compound  space group  theory  remark  ΔEf [eV atom⁻¹]  lab value
rhombohedral Au2SiSb  R3m  HSE  -  0.18  -
cubic ZrNi4Zn  F-43m  MACE-MPA-0 (machine-learned potential)  -  -0.41  -
tetragonal Ta2Pt2In  I4/mmm  PET-OMAD-S (machine-learned potential)  -  -0.43  -
tetragonal Rb2N3I  P4/mbm  GGA-PBEsol  -  -0.69  -
rhombohedral InAlPSb  R3m  r²SCAN  -  -0.29  -
Sc3Si5  P-62m  GGA-PBEsol  -  -0.72  Sc3Si5 (AlB2 type, P6/mmm): formation enthalpy -569 kJ/mol (298 K)
T′-La2CuO4  I4/mmm  LDA  doubtful: it includes the strain energy of another functional's geometry  -2.94  -
tetragonal PtAuAgIn  P42/mmc  HSE  -  -0.27  -
orthorhombic PbSn3S4  Cmmm  vdW-DF3-opt2  -  -0.60  -
Y6Pd2LiAg3  I4mm  r2SCAN+SOC  -  -0.47  -
orthorhombic CrCu5  Cmmm  r²SCAN  not the ground state  0.11  -
hexagonal SrAgBi  P63/mmc  GGA-PBEsol  -  -0.62  -